First-principles data

Compound	Case	Theory	Remark	mid-film strain along the film normal, referenced to bulk with identical in-plane lattice constants [%]
short-circuited RuAl(110)/wurtzite ZnO(0001)/RuAl(110) capacitor	thickness = 8 cation planes, misfit strain applied to the CsCl-type RuAl electrodes, abrupt interfaces and a single domain assumed	r2SCAN+rVV10	not checked against measurements; the electrode is strained by up to 6.2%; an electrode reconstructed	0.3
MFM capacitor of tetragonal (P4mm) PbZr₀.₅Ti₀.₅O₃ (001) with its TiN(001) top and bottom electrodes shorted	17 cation planes thick, ending in (Zr,Ti)O2, ordered alloy, rock-salt TiN strained to fit the film, abrupt single-domain model	r2SCAN+rVV10	not checked against measurements; the electrode is strained by up to 5.5%	-0.4
a shorted capacitor of tetragonal (P4mm) PbTiO3 (001) between Cu(001) electrodes	16 cation planes thick, ending in TiO2 below and PbO above, fcc Cu strained to fit the film, abrupt single-domain model, polarized toward the top interface	r2SCAN+rVV10	not checked against measurements; the electrode is strained by up to 8.7%	-1.0